Computed values

Ba3In2O6(001) with a SrMg(100) overlayer
functional: r²SCAN+rVV10
remark: this method failed a lab check: work of separation
work of separation per unit area: 1.64 J/m2

CdZnTe2(100) [zincblende (110)] with a SrTa2O6(001) overlayer
functional: r²SCAN+rVV10
work of separation per unit area: 0.441 J/m2
minimum interfacial distance: 2.36 Å
interface dipole: -0.570 eV

Pmc21 AlInN2(010) [wurtzite (10-10)] on P-3m1 HfS2(0001)
functional: r²SCAN+rVV10
work of separation per unit area: 0.551 J/m2
minimum interfacial distance: 2.72 Å
interface dipole: -0.139 eV

Nb(110) with a Ni3S2(01-12) overlayer
functional: r²SCAN+rVV10
work of separation per unit area: 3.68 J/m2
minimum interfacial distance: 2.46 Å
Φ(Ni3S2) − Φ(Nb): 0.380 eV